AgHf4N3 (R-3m); PBEsol, Reuss's bound at 300 K; Reuss bulk modulus at 300 K by PBEsol: 196 GPa